{"compound": "TiCrC2", "space_group": "R-3m", "method": "PBE", "remark": "doubtful", "density of states N(E) averaged over approximately EF ± 0.4 eV [states/eV per atom]": 0.589}